DFT results

Within r2SCAN+rVV10, an unsupported 8-cation-layer (011) slab cleaved from ferroelectric o-Hf0.5Zr0.5O2 (Pca21) (polar axis c, Hf and Zr in alternate planes, with 2 × (OH⁻ added on the positive face and H⁺ added on the negative face) per 37 Å² cell) (remark: not checked against measurements; includes the effect of the field from its faces' net charge) is found to have an excess normal force per unit width per face along the 5.25 Å cell edge (positive in tension) of -1.64 N/m, a half the slab's total excess 2D stress perpendicular to the 5.25 Å lattice vector (tensile positive) of 3.85 N/m and an absolute in-plane excess shear stress per surface parallel to the 5.25 Å cell edge of 0.32 N/m.